compound	system	method	remark	result
adatom of Se on the Se face on free-standing monolayer MoSSe (Janus 2H)	-	r2SCAN+rVV10 with spin–orbit coupling	such values missed their lab check	charge-state transition level (0/−1) referenced to the VBM 1.91 eV; charge-state transition level (0/−1) under the CBM -0.31 eV; position of the 0/-1 defect transition level relative to E_vac -3.91 eV
interstitial O atom at the Σ11 (113)[1-10] symmetric tilt boundary of fluorite-structured CoSi₂	0.94 nm² per solute atom	RPBE	not checked against measurements; the fracture surfaces are metastable	change in Griffith work of interfacial separation per solute atom (Rice-Wang, negative if embrittling), solute at the energetically preferred site on either fracture surface -1.77 eV
glassy InGaZnO₄	O atom (bonded to 2 In and 1 Ga; 3.59 Å from the defect) at an O vacancy holding two H (charge +2; as one H on metal and a hydroxyl; the missing O was bonded to 3 In and 1 Zn; nearest metals In at 1.8 Å, Zn at 2.0 Å, In at 2.4 Å, In at 2.6 Å and Ga at 3.5 Å)	HSE06 on r2SCAN geometries	such values missed their lab check; a learned potential made the glass; includes a lasting rearrangement of the glass	oxygen-17 quadrupolar coupling C_Q 6.02 MHz
a-In–Ga–Zn–O with cation ratio In:Ga:Zn = 1:3:6	Zn atom (bonded to 4 O; 3.85 Å from the defect) at an O vacancy holding two H (charge 0; as two H on metals; the missing O was bonded to 1 In, 1 Ga and 1 Zn; nearest metals Ga at 2.2 Å, Zn at 2.2 Å, In at 2.3 Å, Zn at 3.3 Å and Zn at 3.5 Å)	LAK on r2SCAN geometries	such values missed their lab check; a learned potential made the glass	⁶⁷Zn NMR quadrupolar coupling parameter C_Q 24.3 MHz